Simulation summary

Compound; Symmetry; Theory; Hole mass (harmonic mean over directions) [m_e]; Shear modulus (Hill average) [GPa]; Young's modulus (Hill average) [GPa]; Elastic constant C11 [GPa]; Elastic constant C12 [GPa]
tetragonal hafnium germanate; P-421m; PBE; 1.952; 110.0; 279.4; 264.6; 158.6